First-principles data

polar orthorhombic hafnium dioxide (Pca2_1), La on the Hf site, charge +1, spin 1, about C1 symmetry, nucleus: Hf with 7 O at 2.02 to 2.30 Å, 5.13 Å from the atom with the most spin, mean of 2 alike by HSE06 (remark: a lower, rearranged state exists; the defect's images may have set the spin's place; the electron may be partly the host's own) → spin density integrated over the atom's Voronoi cell -0.012 electrons, integrated s spin density inside the atomic PAW sphere -0.001 electrons, Nd↑ − Nd↓ in the atom's PAW sphere -0.012 electrons
SiH4(a) → SiH3(a) + H(a) on Si-terminated t-WSi2(112) predosed to a coverage of 6.4 Br atoms/nm², A = 1.24 nm² by harmonic transition-state theory on optB88-vdW//rev-vdW-DF2 (remark: the same calculation in rev-vdW-DF2 missed its lab check on clean surfaces' barriers; the surface itself rearranges; the layer has a lower arrangement that the search missed) → log10 kf(200 °C) in s⁻¹ 2.5, log10 kf(300 °C) in s⁻¹ 4.0, log10 kf(400 °C) in s⁻¹ 5.0
scission of surface-bound Ru(CH2CHCHCH2)(CO)3 into surface-bound Ru(CH2CHCHCH2)(CO)2 and CO on Ru(0001) by optB88-vdW//rev-vdW-DF2 (remark: the same calculation in rev-vdW-DF2 missed its lab check; a ligand is bound by another atom than usual) → activation barrier relative to the adsorbed reactant 0.70 eV
hydroxylated α-Al2O3(0001), with 15.3 bridging OH per nm², band of the O-H stretch of hydrogen-bonded OH bonded to two Al (the higher in wavenumber of 2 such; one mode per cell) at the reacting site before the step O-SiMe3* + AlMe3 → O-AlMe2* + SiMe4 (earlier: SiMe3(NMe2) binds at O-H and loses NMe2 as HNMe2), 1.4 nm² cell by r2SCAN+rVV10 (remark: not checked against measurements) → IIR per cell (E ⊥ surface) 140 km/mol
a-InGaZnO (In:Ga:Zn = 1:2:1), nearest metal to an H on metal at interstitial H (charge -1) by r²SCAN (remark: such values missed their lab check; a learned potential made the glass; most sites include a lasting rearrangement of the glass; most sites probably have a lower form) → mean abs(C_Q) of ⁶⁷Zn for 12 sites with Zn as that atom 22.8 MHz, unsigned ⁶⁷Zn QCC (C_Q), min. over 12 Zn sites 11.0 MHz, maximum absolute nuclear quadrupole coupling constant C_Q of zinc-67 among 12 sites where that atom is zinc 36.1 MHz, SD (1σ) of abs(C_Q) for ⁶⁷Zn over 12 Zn sites 7.5 MHz, size of the quadrupole coupling C_Q of ⁶⁷Zn, mean over the 9 sites where it's bonded to 3 O and 1 H 23.5 MHz, size of the quadrupole coupling C_Q of ⁶⁷Zn, mean over the 3 sites where it's bonded to 4 O and 1 H 20.9 MHz
gaseous B(O)H, name: hydridooxoboron by binary-encounter-Bethe (BEB) theory on Hartree-Fock orbitals with an ωB97M-V threshold (remark: this method missed its lab check) → peak electron-impact total ionization cross section (TICS) 3.33 Å²
reaction Al(CH3CH(CH2)CH3)(EtCp)* → Al(CH3CH(CH2)CH3)* + (EtCp)* on Al-terminated NiAl(100) by rev-vdW-DF2 (remark: this method missed its lab check; an adsorbate's ring lies on the surface, and has nearly left its metal; no saddle, as the path falls straight to the products) → top of the proposed energy profile, referenced to the adsorbed reactant 0.14 eV
SiF3 adsorbed on Si-terminated IrSi(011) (axes b < a < c) precovered with 5.1 Cl per nm², 1.57 nm² cell by rev-vdW-DF2 → minimum bond length from adsorbed-species silicon to surface iridium 2.34 Å, longest intra-adsorbate F-Si bond length 1.61 Å
rhombohedral LaAlO3 (R-3c), Zn on Al's site, in its lowest form at each charge by HSE06 (remark: rough, as the host's stress is far from linear; not checked against measurements) → relaxation volume in charge state +1 with the Fermi level at the valence band maximum 7.7 Å3, relaxation volume of the defect with charge +1, electron chemical potential at the CBM 6.3 Å3
Ge–O bond cleavage in the germanium silicate cluster model GeF3–OSi(OH)3 by HF with H3O⁺ in aqueous solution, 3 additional explicit water molecules, 1 M preassociated etchant, associative pathway by LC-ωPBE-D3(BJ)/SMD//B3LYP-D4 (remark: this method missed its lab check; no saddle was found, so a constrained structure stands in for it) → Gibbs free energy difference ΔG at 25 °C of transition state 1 (Ge-F formation accompanied by H transfer) with respect to the sum of the isolated reactants 32.2 kJ mol⁻¹
monoclinic (P21/c) Hf0.5Zr0.5O2 with N on 3.12% of the anion sites and compensating vacancies on 1.56% of the O sites, clamped to the polar phase's (111) plane at 0% biaxial strain, in its own lowest orientation, one quasi-random Hf16Zr16O61N2 cell by LDA (remark: not checked against measurements; the monoclinic phase is strongly distorted) → shortest cell edge in the pseudocubic setting 5.037 Å, intermediate pseudocubic lattice parameter 5.136 Å, longest cell edge in the pseudocubic setting 5.329 Å
reaction Ir(cod)(Cp)* → Ir(Cp)* + cod* on Ir(211) precovered with 5.5 H per nm², 1.82 nm² cell, cod: 1,5-cyclooctadiene by RPBE//rev-vdW-DF2 (remark: the barrier may be far too high, as the path may not begin at the reactant's lowest pose; DFT didn't follow the whole path) → saddle-point energy with respect to the gaseous reactant 0.75 eV